* Y2Rh4Al3Ga (space group Amm2): PET-MAD-S 1.6 (machine-learned potential) compression modulus 123 GPa
* Lu2CuAu (space group Fm-3m): HSE (remark: without LO-TO splitting) highest phonon wavenumber at q = 0 (without LO–TO splitting) 120 cm-1
* ordered Sr0.5Ca0.5MoO4 (space group I-4): revTPSS (remark: doubtful: it includes the strain energy of another functional's geometry) mixing energy relative to CaMoO4 and SrMoO4 in the I41/a structure 7.265 meV/atom
* HfZr2SiO8 (space group I-42m), under 10 GPa: r²SCAN lowest ω_opt(Γ) (< 0 if imaginary) 138.3 cm-1, average electronic part of the relative permittivity 4.515, mean long-wavelength refractive index 2.125, optical birefringence (extraordinary minus ordinary) -0.069
* Ru5Ge2Si3 (space group P4/mmm): PET-OMAD-S (machine-learned potential) compression modulus 237 GPa
* AlBP2 (space group Pmn21): AM05 E_f -0.25 eV/atom
* CdSc2ZrO (space group P4/mmm): HISS (remark: without LO-TO splitting) highest phonon wavenumber at q = 0 (without LO–TO splitting) 498 cm-1
* Ti4Ru3Ag (space group Pmmm): optB88-vdW (remark: doubtful: it includes the strain energy of another functional's geometry) E_f -0.49 eV/atom
* MgSe (space group P42/mnm): optB88-vdW calculated E_gap 2.54 eV; vs experiment: MgSe (zinc blende, F-43m): band gap 4.05 eV (300 K)
* CdCuOS (space group P4/nmm), +1.5% equibiaxial strain in (100): HSE lowest ω_opt(Γ) (< 0 if imaginary) -134.2 cm-1
* FeSeS (space group Pmn21): LDA hole effective mass (harmonic mean over directions) 0.730 mₑ
* VHf2S2Se4 (space group C2): BEEF-vdW magnetic moment 0.11 μB per atom
* Mg3PBr3 (space group Pm-3m): PET-OMAD-S (machine-learned potential) mean atomic volume 22.4 Å³ per atom
* WVS3Se (space group P3m1): LDA electronic density of states near the Fermi level (within about 0.2 eV) 0.441 states/eV per atom, spin polarisation near the Fermi level -29.25 %, highest spin magnetic moment among all atomic sites 0.474 μB
* La3GaO (space group P4/mmm): LAK mean atomic volume 26.2 Å³ per atom
* Hf2MnRh (space group P4/mmm), ε_[110] = -1.6%, uniaxial: GGA-PBEsol mean atomic volume 15.8 Å³ per atom